With PBE+D3(BJ), we obtain for monoclinic vanadium(II) chloride (VCl2) (C2/m, no. 12) (-3% equibiaxial strain in (001), other strain components zero) a mean NN distance of 2.425 Å, a shortest V–neighbor distance in the first coordination shell of 2.425 Å and a largest V–ligand distance in the first coordination shell of 2.433 Å.

With GGA-PBE, we obtain for a two-dimensional structure of Nb1 S1 Se1 a mean NN distance of 2.515 Å, a thickness d from the bottommost to the topmost atom of 3.416 Å, an a-axis length of 3.409 Å, a cell parameter along the b axis of 17.72 Å and a ⟨d⟩ from the Nb site to its 6 NNs of 2.549 Å.

Calculations on a two-dimensional structure of S2 Se2 Sn1 Ti1 (with the lattice vectors of SnGeS2Se2) with r²SCAN yield a mean NN distance of 2.517 Å, a thickness d from the bottommost to the topmost atom of 2.993 Å and a ⟨d⟩ from the Ti site to its 6 NNs of 2.527 Å.

Calculations on monoclinic Mg1 Pb4 Se3 Te2 (Cm, no. 8) (shear strain of +1.5% between the [100] and [010] directions) with GGA-PBE yield a mean NN distance of 2.933 Å, a shortest Te–neighbor distance in the first coordination shell of 3.021 Å and a largest Te–ligand distance in the first coordination shell of 3.429 Å.